compound	space group	case	theory	remark	result	experiment
HfZr2Ti3H6	#6	-	PBE	-	average distance between Zr and its 4 nearest neighbours 2.022 Å; average distance between Hf and its 4 nearest neighbours 1.991 Å	-
Pb3Sn2S5	#12	Se-for-S substitution (Se_S) (site 1 of 3), 1/15 substitution	r2SCAN	doubtful: the cells may differ in a second way, such as a distortion that only some of them made, so their differences needn't come from the stated change	ΔE_sub -0.24 eV	-
GaAlAsSb	#156	Ti-for-Al substitution (Ti_Al), 1/9 substitution	PBEsol	doubtful	ΔE_sub 0.95 eV	-
TlSe-type InTlTe2	#140	-	optB88-vdW	doubtful: the cell's symmetry or starting geometry may have kept it from a lower structure	average DOS within approximately ±0.2 eV of the Fermi level 0.332 states/eV per atom	-
Ga2PAs	#26	-	LDA	-	mean atomic volume 21.1 Å³/atom	-
polar orthorhombic HfO2	#29	neutral H interstitial defect (H_i), 24-atom host supercell, Hf-rich regime	LDA	doubtful: it includes the strain energy of another functional's geometry	E_form 2.37 eV	-
Ge2SSe	#26	ultrathin sheet, 1-layer-thick film	HSE06@PBE	-	E_vac − E_CBM 3.10 eV	-
hcp Mg	P63/mmc	(0001) surface, 15.4 Å film	PBEsol	-	average distance from each atom to its closest neighbor 3.174 Å; geometric slab thickness excluding atomic radii 13.02 Å; separation of the closest pair of atoms 3.165 Å	-
hexagonal GaS	-	neutral vacancy on the Ga sublattice (V_Ga), 32-site supercell	PBE+D3(BJ)	-	average outward displacement of the defect's nearest neighbors -0.019 Å; max. displacement of host atoms 0.767 Å	-
PtTe	R-3m	-	PBE	-	average DOS within approximately ±0.4 eV of the Fermi level 0.469 states/eV per atom	-
BeCdSn2P4	#82	(100)-oriented surface, 8.5 Å thick film	r2SCAN	-	surface formation energy 0.89 J/m²	-
PbSi5C6	#156	Al-for-Si substitution (Al_Si) (site 3 of 5), 1/15 substitution	B3LYP	doubtful: the moment doesn't fit the electron count, so bands are partly filled on this k-mesh	calculated maximum gap around the Fermi energy 0.945 eV; calculated electronic gap between occupied and empty levels 0.000 eV; total spin magnetic moment of the cell 0.555 μB; largest local magnetic moment (spin contribution) 0.063 μB	-
TiIrSi2	#31	-	PBE	-	lattice constant a 3.945 Å; b-axis length 5.725 Å; unit-cell parameter c 5.054 Å; density 8.619 g/cm3; average distance from each atom to its closest neighbor 2.519 Å; separation of the closest pair of atoms 2.472 Å	-
Hf5Zr2N7	#166	C-for-N substitution (C_N) (site 4 of 4), with 4.76% carbon	r2SCAN	-	lattice constant a 3.206 Å; unit-cell parameter c 55.21 Å; mean distance between the dopant and its 6 nearest neighbours 2.255 Å; lattice volume change on a per-atom basis 0.390 %	-
Cu2GaAlO4	#164	(11-20)-oriented surface, 4.4 Å thick film	PBEsol	-	average distance from each atom to its closest neighbor 1.817 Å; geometric slab thickness excluding atomic radii 3.060 Å; separation of the closest pair of atoms 1.764 Å	-
Sc6In2CN	#225	-	optB88-vdW	doubtful: it includes the strain energy of another functional's geometry	E_mix (ref. Sc3InN and Sc3InC, both Pm-3m) -8.788 meV/atom	-
δ-CsPbI3	-	(010)-oriented surface, 4.8 Å thick film	PBEsol	-	calculated min. direct gap 3.138 eV	-
PdSe2	#205	-	LDA	-	lattice constant a 6.100 Å; density 7.738 g/cm3; average distance from each atom to its closest neighbor 2.495 Å; separation of the closest pair of atoms 2.470 Å	PdSe2 (distorted pyrite-type orthorhombic, Pbca): density 6.77 g/cm³
Sr2NiMoO6	#87	N-for-O substitution (N_O) (4-fold site), with 8.33% nitrogen	PBE	-	total spin magnetic moment of the cell 3 μB; largest local magnetic moment (spin contribution) 1.612 μB	-
FeB-type TiB	-	neutral O interstitial defect (O_i), 32-site supercell	r2SCAN	-	max. displacement of host atoms 0.398 Å	-
Ti6CN5	#10	vanadium-for-Ti substitution (site 1 of 4), with 8.33% vanadium	PBEsol	-	average DOS within approximately ±0.4 eV of the Fermi level 0.399 states/eV per atom	-
cubic BaSi2	P4132	Zn substituting for Si, 1 in 16	PBE	-	calculated electronic gap between occupied and empty levels 0.000 eV	-
GeScInSe4	#119	-	PBEsol	-	mean atomic volume 23.5 Å³/atom	-
vacancy-ordered double perovskite Cs2TiCl6	-	(111)-oriented surface, 17.6 Å thick film	HSE06	-	calculated min. direct gap 3.708 eV	-
γ-CuTi-type ZrAg	-	-	PBEsol	-	lattice constant a 3.444 Å; unit-cell parameter c 6.513 Å; density 8.558 g/cm3; average distance from each atom to its closest neighbor 2.875 Å; separation of the closest pair of atoms 2.851 Å	a = 3.47 Å (TiCu type (B11))
CaCuF4	I4/mcm	neutral H interstitial, 24-atom cell	PBE	-	total spin magnetic moment of the cell 3 μB; largest local magnetic moment (spin contribution) 0.657 μB	-
Mg4SnSiO8	F-43m	neutral Sn-on-Mg antisite, 28-atom cell, from the pure elements	SevenNet-0 (machine-learned potential)	-	E_form 4.95 eV	-
NiCuSe2S2	#10	(110)-oriented surface, 8.7 Å thick film	PBEsol	-	surface formation energy 0.31 J/m²	-
ZrTiSi2O8	#115	-	rigid-ion Morse (force field)	-	E_mix (ref. TiSiO4 and ZrSiO4, both F-43m) 11.17 meV/atom	-
SiO2	#33	(010)-oriented surface, 7.1 Å thick film	r2SCAN	-	surface formation energy 2.16 J/m²	SiO2 (phase not stated): mean surface energy 0.287 J/m² (surface free energy in vacuo)
W2GeSi	P-6m2	(11-20) surface, 7.8 Å film	PBE	-	average DOS within approximately ±0.2 eV of the Fermi level 0.703 states/eV per atom	-
CaTe2	#205	-	PBEsol	-	ΔHf -0.98 eV atom⁻¹	-